Calculated properties

C10H12N2S4 (P-1) by rVV10 → volume per atom 11.0 Å³ per atom
FeRh2Al4 (I4/mmm) by r²SCAN → elastic stiffness c33 287.9 GPa, elastic stiffness c44 112.1 GPa, VRH Poisson's ratio 0.257, polycrystalline P-wave velocity 7.042 km/s, aggregate shear-wave velocity V_S 4.030 km/s, θ_D from the mean sound velocity 551.8 K
CoNiSi2 (Pmn21), strained +1.8% in shear between [010] and [001] by BEEF-vdW → near-Fermi-level density of states (DOS, window half-width ≈ 0.4 eV) 0.420 states/eV per atom
FeAu12In3 (P4/mmm) by HSE → magnetization M 0.20 Bohr magnetons per atom
HfPd2In (P4/mmm) by HSE12s → theoretical band gap E_g 0.00 eV; vs expt.: HfPd2In (Heusler, Fm-3m): band gap 0 eV (a metal, no gap)
GePb6C6Sn (R3m) by r²SCAN → crystallographic density D_x 8.826 g cm⁻³, average distance from each atom to its closest neighbor 2.294 Å, a-axis lattice constant 3.668 Å, lattice constant c 72.98 Å, avg. 1NN shell distance (Pb site) 2.282 Å
Ag2HgSiS4 (Pmn21), biaxial ε_∥ = -4.5%, (001) plane by GGA-PBEsol → absorption edge at α = 10 μm⁻¹ 2.052 eV, reflectance (589 nm) 29.46 %, refractive index at a wavelength of 589 nm 3.285, extinction coefficient k at 589 nm 0.517, refractive index at a wavelength of 193 nm 2.014, extinction coefficient k at 193 nm 1.692
Ta4Ru5 (I4/mmm) by LDA → near-Fermi-level density of states (DOS, window half-width ≈ 0.2 eV) 0.815 states/eV per atom
Ti2TaV3C4 (P-3m1) by MACE-MPA-0 (machine-learned potential) → lowest Γ-point phonon frequency excluding acoustic modes (imaginary reported as negative) -75.93 1/cm
MnFe2Al4 (R-3m), pressurized to 15 GPa by LDA (remark: doubtful) → magnetization M 0.00 Bohr magnetons per atom
SbInF6 (R-3), biaxial ε_∥ = -1.5%, (0001) plane by r²SCAN (remark: doubtful) → electron band mass 0.60 m_0
Zr4Ti4Ag3Au (I4mm) by AM05 → near-Fermi-level density of states (DOS, window half-width ≈ 0.4 eV) 0.908 states/eV per atom